When V_Si + 4 H near the Si$_{4}$O$_{5}$N$_{2}$/Si(001) interface (3.4 Å into the Si from interface 1) is calculated with HSE (remark: one site in one model; a nearby site is lower; a lower state of another sort isn't counted; not checked against measurements), the binding energy (positive if bound) relative to 4 separate atoms of interstitial H 5.5 Å into the Si (Fermi level at the VBM of Si) is 6.33 eV and the binding energy (positive if bound) relative to 4 separate atoms of interstitial H 5.5 Å into the Si (Fermi level at the CBM of Si) is 8.17 eV.
We ran r²SCAN on an O atom (bonded to 3 In and 1 Zn; 3.16 Å from the defect) at an O vacancy holding two H (charge 0; as two H on metals; the missing O was bonded to 1 In and 2 Zn; nearest metals Zn at 2.0 Å, In at 2.1 Å, Zn at 2.3 Å, In at 3.4 Å and In at 3.4 Å) in amorphous indium zinc oxide with an atomic In:Zn ratio of 2:1 (remark: not checked against measurements; a learned potential made the glass; with the core hole its sign may differ) and found that its initial-state ΔBE(O 1s) vs. the O mean in the defect-free film is 0.14 eV and its initial-state O 1s core-level binding energy shift relative to the same atom in the defect-free structure is -0.09 eV.
When an ordered monolayer of the sulfonic acid C10H5F17O3S (R-SO3H → RSO3* + ½ H2, R = 1H,1H,2H,2H-perfluorodecyl) on bare RuAl(110) surface (3.19 molecules per nm², 2 per cell) is calculated with r²SCAN+rVV10 on rev-vdW-DF2 geometries (remark: not checked against measurements; r2SCAN+rVV10's magnetism here may be an artefact), the reaction energy per molecule relative to the uncoated surface and gas-phase molecules (negative = favorable) is -2.63 eV and the WF of the uncoated surface is 4.82 eV.
We ran r²SCAN + T-matrix and Boltzmann transport on interstitial Pt in 3C-SiC in F-43m (charge +2, no free-carrier scattering, 1e20 defects/cm³) (remark: this method missed its lab check on dopants that give free carriers; the defect's scattering is probably a little low) and found that its average phonon-defect scattering rate at 2 THz is 11 ns⁻¹, its average phonon-defect scattering rate at 3 THz is 550 ns⁻¹, its average phonon-defect scattering rate at 4 THz is 200 ns⁻¹, its average phonon-defect scattering rate at 6 THz is 72 ns⁻¹, its average phonon-defect scattering rate at 8 THz is 170 ns⁻¹ and its average phonon-defect scattering rate at 12 THz is 150 ns⁻¹.
We ran binary-encounter-Bethe (BEB) theory on G0W0 levels//ωB97X-D3(BJ) on gaseous SiEt3 (name: triethylsilicon) (remark: this method missed its lab check) and found that its σ$_{max}$ (total electron-impact ionization) is 22.4 Å².
When a Si vacancy with added H near the interface of SiO2 on Si0.75Ge0.25(001) strained to Si (3.5 Å into the Si0.75Ge0.25 from interface 1) is calculated with HSE (remark: one site in one model; the defect moves or rebonds away from this site), the net magnetic moment (spin only) in charge state +1 is 0.00 μB, the shortest bond distance from the H atom, to a neighbouring Si, charge state +1 is 1.524 angstrom and the partial charge of the hydrogen atom from intrinsic atomic orbitals, charge state +1 is -0.10 e.
We ran a collision-limit estimate on CCSD(T)//PBE0-D3(BJ) on the gas-phase reaction Ti(allyl)Cl3 → TiCl3 + allyl (remark: not checked against measurements; the program warned about an electronic state) and found that its log₁₀ of the upper-bound high-pressure-limit rate coefficient in s⁻¹ at 300 °C is 1.5.
When a Bi substitutional on Li (Bi$_{\mathrm{Li}}$) in ferroelectric TaLiO$_{3}$ is calculated with DD-RSH-CAM (remark: spin-orbit coupling matters here, and is left out), the (4+/2+) transition level above the valence band is 2.61 eV and the (4+/2+) transition level below the conduction band is 3.93 eV.